Within HSE06 (relaxed in HSE06), an O vacancy holding two H in amorphous InGaZnO4 (remark: a learned potential made the glass; not checked against measurements) is found to have a between-site standard deviation of the minimum single-jump migration energy E_m for going from two H on metal atoms to one on metal and one in an OH group at charge 0 of 0.34 eV and a standard deviation over sites of the lowest single-hop migration barrier for H moving between metal atoms, charge state 0 of 0.46 eV.
Within HSE06, Nb_Hf in free-standing monolayer 1T-HfSe2 (remark: such values missed their lab check) is found to have an ε(+/0) − E_v of 0.39 eV, an E_c − ε(+/0) of 0.97 eV, a vacuum-aligned ε(+1/0) of -5.75 eV, an ε(0/-) − E_v of 0.96 eV, an E_c − ε(0/-) of 0.40 eV and a vacuum-aligned ε(0/-1) of -5.18 eV.
Within rev-vdW-DF2, the elementary step Ru(CH2)* + * → Ru* + CH2* on Ru(0001) (remark: this method puts whole depositions too far uphill) is found to have a reaction energy at infinite separation of the adsorbed species of -0.21 eV.
A Rh dopant on an Al site (RhAl) in corundum (aluminum(III) oxide) (lowest-energy structure taken separately for each charge) was studied in DD-r2SCAN (remark: not checked against measurements), where its lowest eigenvalue of the elastic dipole tensor in charge state 0 (positive for lattice expansion) equals 8.9 eV, its middle principal value of the elastic dipole tensor P_ij at q = 0 (positive = expands the crystal) equals 9.6 eV and its largest eigenvalue of the defect force-dipole tensor at charge 0 (positive when the defect expands the lattice) equals 9.6 eV.
Within HSE06, a Li dopant on a Hf site (LiHf) in m-hafnium(IV) oxide (total spin moment of 1 μB in the -2 charge state and 0 μB in the -3 charge state) (remark: one charge is never the lowest (negative U); the host also self-traps holes; from an extrapolated curve; such barriers missed their lab check, and real ones can be far lower) is found to have a classical thermal barrier for hole capture from the 1D configuration-coordinate model, starting charge state -3 of 0.01 eV and a hole capture barrier from Marcus theory (initial charge state -3) of 0.00 eV.
the reaction CN* → C* + N* on Si-terminated C49-TiSi2(021) (axes a < c < b) was studied in r2SCAN+rVV10//rev-vdW-DF2 (remark: the same calculation in rev-vdW-DF2 missed its lab check), where its transition-state energy relative to the adsorbed reactant equals 0.68 eV.
Within r2SCAN on HSE06 geometries, a P dopant on a Si site next to a C dopant on a Si site (PSi–CSi) in quartz (silicon(IV) oxide) in P3221, No. 154 (charge 0, spin 1/2, about C1 symmetry, nucleus: P with 4 O at 1.45 to 1.58 Å, part of the defect, 4.01 Å from the atom with the most spin) (remark: this charge is never the stable one; the isotropic part lacks core polarization) is found to have a ³¹P Fermi contact hyperfine constant of 1.82 MHz and a ³¹P anisotropic hyperfine coupling constant b (A∥ = a + 2b) of 0.41 MHz.
Within r²SCAN, a gallium dangling bond back-bonded to three nitrogen atoms near the interface of Al2O3 with the (0001) surface of Al0.25Ga0.75N (0.9 Å into the Al0.25Ga0.75N from interface 1, the Ga face, (0001), of Al0.25Ga0.75N against Al2O3, total charge 0, reaction: Ga• + H2O → Ga-OH + H) (remark: one path at one site in one model; the released atom ends up bonded, not free; not checked against measurements) is found to have a transition-state energy relative to the isolated neutral dangling bond and gas-phase H2O of 1.34 eV and a final-state energy relative to the isolated neutral dangling bond and gas-phase H2O of 0.85 eV.
the gas-phase ion-pair formation e⁻ + V(vinyl)Cl3 → V(vinyl)Cl2⁺ + Cl⁻ + e⁻ was studied in r2SCAN-D4//ωB97X-D3(BJ) (remark: not checked against measurements; a ground state's spin is unsure), where its thermodynamic threshold energy at 0 K equals 7.94 eV.
Within harmonic transition-state theory on optB88-vdW//rev-vdW-DF2, the reaction C2* → 2 C* on Rh(111) (remark: the same calculation in rev-vdW-DF2 missed its lab check on barriers) is found to have a log10 of the forward rate constant in s⁻¹ at 200 °C of 2.2, a log10 of the forward rate constant in s⁻¹ at 300 °C of 4.1, a log10 of the forward rate constant in s⁻¹ at 400 °C of 5.4 and a log₁₀(k_−1/s⁻¹), reverse step, per site with θ = 1 for each reacting adsorbate, T = 300 °C of -1.7.
the gas-phase dissociation MoF3Cl3⁺ → MoF2Cl3 + F⁺ was studied in ωB97M-V//ωB97X-D3(BJ) (remark: not checked against measurements), where its reaction energy for dissociation at 0 K equals 9.56 eV.
gaseous BCl2(NMe3) (name: dichloro(trimethylamine)boron) was studied in binary-encounter-Bethe (BEB) theory on Hartree-Fock orbitals with an ωB97M-V threshold (remark: not checked against measurements), where its peak value of the total electron ionisation cross-section Q_ion equals 18.6 Å² and its electron energy at which the ionization cross section peaks equals 72 eV.
atomic phosphorus adsorbed on the Ni–Si-terminated (010) surface of NiSi (axes b < a < c, 1.7 P atoms/nm², most stable site) was studied in rev-vdW-DF2, where its frequency ν of the softest of the three localized P modes with the host held fixed equals 205 cm⁻¹, its middle of the three vibrational frequencies of P (host atoms fixed) equals 282 cm⁻¹ and its highest of the three P normal-mode frequencies in a rigid host equals 323 cm⁻¹.
Within r²SCAN, a threefold-coordinated Si atom with one dangling bond and three Si neighbours, near the interface between SiO2 and Si(001) (model no. 3) (0.9 Å from interface 2 on the Si side) (remark: one site in one model; the same calculation in HSE06 failed its lab check) is found to have a 0/-1 trap level above the silicon valence band edge of 0.67 eV.
F-exchanged hydroxylated wurtzite ZnO(0001) (initially 5.6 bridging OH per nm², 1.8 OH per nm² converted to F) (surface unit cell of 1.08 nm²) was studied in r2SCAN+rVV10 (remark: the polar slab has an unscreened field), where its number of severed backbonds in the slab cell equals 0.0.
dissociative electron attachment to gas-phase GaF3(C2H4) giving GaF2(C2H4)⁻ (a weakly bound complex of fragments) + F was studied in CCSD(T)//ωB97X-D3(BJ) (remark: not checked against measurements), where its thermodynamic threshold energy at 0 K equals 2.78 eV.